- rhombohedral GaPbAg$_{2}$La$_{4}$ in R$\bar{3}$m, no. 166: DFT (r2SCAN) volume per atom 28.8 Å³/atom
- CoAu3 in I4/mmm: DFT (PBEsol) (remark: not the ground state; without LO-TO splitting) ω$_{max}$(Γ) 176 1/cm